Simulation summary

- DyCoIn$_{5}$ in P4/mmm, no. 123: r2SCAN CIELAB lightness L* 84, CIE 1976 a* coordinate -4, b* value 1, chroma (C*$_{ab}$) 4
- Y$_{3}$Ni$_{4}$ in Cmcm, no. 63: r2SCAN CIELAB lightness L* 80, CIE 1976 a* coordinate 0.00, b* value 2, chroma (C*$_{ab}$) 2
- SnTeSe in Pnma, no. 62: r2SCAN+rVV10 CIELAB lightness L* 71, CIE 1976 a* coordinate 4, b* value -3, chroma (C*$_{ab}$) 5
- Mg$_{2}$ScS$_{3}$ in P$\bar{3}$m1, no. 164: r2SCAN CIELAB lightness L* 42, CIE 1976 a* coordinate -3, b* value -10, chroma (C*$_{ab}$) 10
- cubic scandium(III) hydride: r2SCAN CIELAB lightness L* 76, CIE 1976 a* coordinate 0.00, b* value 2, chroma (C*$_{ab}$) 2
- La2Ag2Zn15 in R-3m: r2SCAN CIELAB lightness L* 85, CIE 1976 a* coordinate -1, b* value 0.00, chroma (C*$_{ab}$) 1
- VRh2 in Pnma: r2SCAN CIELAB lightness L* 84, CIE 1976 a* coordinate 0.00, b* value -2, chroma (C*$_{ab}$) 2
- Sr4Pt2Ga3 in C2/m: r2SCAN CIELAB lightness L* 80, CIE 1976 a* coordinate 1, b* value 10, chroma (C*$_{ab}$) 10
- NiCuIn3 in Imma: r2SCAN CIELAB lightness L* 81, CIE 1976 a* coordinate 2, b* value 0.00, chroma (C*$_{ab}$) 3
- Ca$_{2}$Ag$_{3}$Zn$_{4}$In in P$\bar{4}$m2, no. 115: r2SCAN CIELAB lightness L* 92, CIE 1976 a* coordinate -1, b* value 9, chroma (C*$_{ab}$) 9
- Zr$_{4}$Fe$_{5}$Al in P4/mmm, no. 123: r2SCAN CIELAB lightness L* 78, CIE 1976 a* coordinate 2, b* value 0.00, chroma (C*$_{ab}$) 2
- Sc$_{3}$Ir$_{4}$Al in Pmmm, no. 47: r2SCAN CIELAB lightness L* 76, CIE 1976 a* coordinate 0.00, b* value 10, chroma (C*$_{ab}$) 10
- Hf$_{3}$RuAl$_{3}$Ge$_{2}$ in P$\bar{6}$2m, no. 189: r2SCAN CIELAB lightness L* 77, CIE 1976 a* coordinate 4, b* value 2, chroma (C*$_{ab}$) 4
- Ag2ZnSn in P4/mmm: r2SCAN CIELAB lightness L* 91, CIE 1976 a* coordinate -4, b* value 0.00, chroma (C*$_{ab}$) 4
- NbRuTe in R$\bar{3}$m, no. 166: r2SCAN+rVV10 CIELAB lightness L* 73, CIE 1976 a* coordinate -1, b* value -3, chroma (C*$_{ab}$) 3
- TbTe in Fm-3m: r2SCAN+rVV10 CIELAB lightness L* 60, CIE 1976 a* coordinate 14, b* value 35, chroma (C*$_{ab}$) 37
- CaAg$_{5}$In$_{7}$ in Imm2, no. 44: r2SCAN CIELAB lightness L* 89, CIE 1976 a* coordinate 1, b* value 1, chroma (C*$_{ab}$) 1
- ordered AgGa$_{0.5}$Al$_{0.5}$ in R3m, no. 160: r2SCAN CIELAB lightness L* 90, CIE 1976 a* coordinate 1, b* value -1, chroma (C*$_{ab}$) 1
- LaMgAg$_{2}$Au$_{4}$ in R$\bar{3}$m, no. 166: r2SCAN CIELAB lightness L* 85, CIE 1976 a* coordinate 1, b* value 3, chroma (C*$_{ab}$) 3
- Rh5IrPd2 in I4/mmm: r2SCAN CIELAB lightness L* 92, CIE 1976 a* coordinate -1, b* value 3, chroma (C*$_{ab}$) 3
- Zr$_{3}$Ni$_{3}$Zn in Cmcm, no. 63: r2SCAN CIELAB lightness L* 79, CIE 1976 a* coordinate 0.00, b* value 1, chroma (C*$_{ab}$) 1
- Pd$_{3}$In$_{2}$Bi$_{2}$ in R$\bar{3}$m, no. 166: r2SCAN+rVV10 CIELAB lightness L* 79, CIE 1976 a* coordinate 0.00, b* value 6, chroma (C*$_{ab}$) 6
- Ba$_{2}$ZnSn$_{3}$ in Fmmm, no. 69: r2SCAN CIELAB lightness L* 74, CIE 1976 a* coordinate 0.00, b* value 4, chroma (C*$_{ab}$) 4
- Sr2Zn2Al in Immm: r2SCAN CIELAB lightness L* 84, CIE 1976 a* coordinate -3, b* value 8, chroma (C*$_{ab}$) 9
- SrPdPt$_{3}$B in P6/mmm, no. 191: r2SCAN CIELAB lightness L* 80, CIE 1976 a* coordinate -2, b* value 5, chroma (C*$_{ab}$) 5
- La2Pt5Ga3 in Ibam: r2SCAN CIELAB lightness L* 74, CIE 1976 a* coordinate 8, b* value 1, chroma (C*$_{ab}$) 8
- LaMg2Al in Cmcm: r2SCAN CIELAB lightness L* 84, CIE 1976 a* coordinate 0.00, b* value -1, chroma (C*$_{ab}$) 1
- Sc$_{6}$Sn$_{2}$O in P$\bar{3}$m1, no. 164: r2SCAN CIELAB lightness L* 72, CIE 1976 a* coordinate 0.00, b* value 5, chroma (C*$_{ab}$) 5
- Sc2Zr3Si4 in P21/c: r2SCAN CIELAB lightness L* 73, CIE 1976 a* coordinate 1, b* value 2, chroma (C*$_{ab}$) 2
- Sc5Cu4In in P4/mmm: r2SCAN CIELAB lightness L* 70, CIE 1976 a* coordinate 1, b* value 5, chroma (C*$_{ab}$) 5
- In7Ga2Sn2 in C2/m: r2SCAN CIELAB lightness L* 95, CIE 1976 a* coordinate 0.00, b* value 0.00, chroma (C*$_{ab}$) 0.00
- Hf$_{6}$Ni$_{16}$Ge$_{7}$ in Fm$\bar{3}$m, no. 225: r2SCAN CIELAB lightness L* 79, CIE 1976 a* coordinate 0.00, b* value 6, chroma (C*$_{ab}$) 6